According to BEEF-vdW on rev-vdW-DF2 geometries, an ordered monolayer of the thiol C6HF5S (R-SH → RS* + H*, R = pentafluorophenyl, H* on a surface anion) on clean (10-10) facet of AlN (coverage 3.24 molecules nm⁻², 2 per surface cell) (remark: not checked against measurements) has an energy of reaction per attached molecule starting from the unfunctionalised substrate and the gas (negative if downhill) of -3.16 eV.

According to DFT-HSE06, gold on a lattice site (Au<sub>Ge</sub>) in diamond-cubic Ge (Fd-3m) (minimum-energy configuration at every charge state) (remark: the spin is unsure) has a variation in defect formation energy with Fermi level at the top of the valence band, charge state -1, isotropic volume change of -1.5% of 26 meV, a variation in defect formation energy with Fermi level at the top of the valence band, charge state -1, isotropic volume change of +1.5% of -28 meV, a ΔE<sub>f</sub> at -2% biaxial strain in the (001) plane, lowest-energy defect orientation, q = -1, E<sub>F</sub> = E<sub>VBM</sub> of -222 meV, a ΔE<sub>f</sub> at +2% biaxial strain in the (001) plane, lowest-energy defect orientation, q = -1, E<sub>F</sub> = E<sub>VBM</sub> of -490 meV, a change in defect formation energy at -1% strain under uniaxial stress along [110] for charge state -1, most favorable orientation, Fermi level at the VBM of -108 meV and a change in defect formation energy at +1% strain under uniaxial stress along [110] for charge state -1, most favorable orientation, Fermi level at the VBM of -121 meV.